DFT results

a shorted capacitor of wurtzite Al0.67Sc0.33N (0001) between Ti-ended TiN(111) electrodes, 8 cation planes thick, ordered alloy with zigzag chains of the rarer cation, rock-salt TiN strained to fit the film, single domain, with 1/3 N added for each outermost cation at its top interface, polarized away from the top interface by r2SCAN+rVV10 (remark: not checked against measurements; the electrode is strained by up to 5.6%; an interface reacted; includes any change in the interface's reconstruction) → uncorrected N incorporation energy at the stoichiometric interface, referenced to N2 at 0 K -1.30 eV per N added
a shorted capacitor of polar (Pca21) Hf0.5Zr0.5O2 (001) between W(110) electrodes, 8 cation planes thick, ordered alloy, bcc W strained to fit the film, abrupt single-domain model, polarization counted from cubic fluorite, with 1/2 N added for each outermost cation at its top interface, polarized away from the top interface by LDA on r2SCAN+rVV10 geometries (remark: not checked against measurements; includes any change in the interface's reconstruction) → uncorrected N incorporation energy at the stoichiometric interface, referenced to N2 at 0 K -2.45 eV per N added
wurtzite-phase Al0.67Sc0.33N(0001) layer between two platinum (111) contacts held at the same potential, 8 cation planes thick, ordered alloy with zigzag chains of the rarer cation, fcc Pt strained to fit the film, abrupt single-domain model, with 2/3 N added for each outermost cation at its top interface, polarized toward the top interface by LDA on r2SCAN+rVV10 geometries (remark: not checked against measurements; includes any change in the interface's reconstruction) → uncorrected N incorporation energy at the stoichiometric interface, referenced to N2 at 0 K 0.15 eV per N added
wurtzite-phase Al0.67Sc0.33N(0001) layer between two aluminum (111) contacts held at the same potential, 8 cation planes thick, ordered alloy with zigzag chains of the rarer cation, fcc Al strained to fit the film, abrupt single-domain model, with 2/3 N added for each outermost cation at its top interface, polarized away from the top interface by PBEsol on r2SCAN+rVV10 geometries (remark: not checked against measurements; an electrode reconstructed; an electrode reconstructed in the reference capacitor; includes any change in the interface's reconstruction) → uncorrected N incorporation energy at the stoichiometric interface, referenced to N2 at 0 K -2.27 eV per N added
a shorted capacitor of polar (Pca21) Hf0.5Zr0.5O2 (001) between Ti-ended TiN(111) electrodes, 8 cation planes thick, ordered alloy, rock-salt TiN strained to fit the film, abrupt single-domain model, polarization counted from cubic fluorite, with 1/2 N added for each outermost cation at its top interface, polarized toward the top interface by spin-polarized r2SCAN+rVV10 on geometries relaxed without spin (remark: not checked against measurements; the reference film became distorted at an interface; includes any change in the interface's reconstruction) → uncorrected N incorporation energy at the stoichiometric interface, referenced to N2 at 0 K -3.78 eV per N added
a shorted capacitor of wurtzite Al0.67Sc0.33N (0001) between Mo(110) electrodes, 8 cation planes thick, ordered alloy with zigzag chains of the rarer cation, bcc Mo strained to fit the film, abrupt single-domain model, with 2/3 N added for each outermost cation at its top interface, polarized away from the top interface by PBEsol on r2SCAN+rVV10 geometries (remark: not checked against measurements; an electrode reconstructed; includes any change in the interface's reconstruction) → uncorrected N incorporation energy at the stoichiometric interface, referenced to N2 at 0 K -0.70 eV per N added
(111)-oriented polar orthorhombic Hf0.5Zr0.5O2 (space group Pca2_1) between short-circuited (0001)-oriented ruthenium electrodes, 6 cation monolayers, chemically ordered, hcp Ru epitaxially strained to the film, sharp interfaces, monodomain, P referenced to Fm-3m fluorite, 1/2 ML N added at the top interface (1 ML = one per outermost cation), P pointing down by PBEsol with a finer k-mesh on r2SCAN+rVV10 geometries (remark: not checked against measurements; includes any change in the interface's reconstruction) → uncorrected N incorporation energy at the stoichiometric interface, referenced to N2 at 0 K -0.48 eV per N added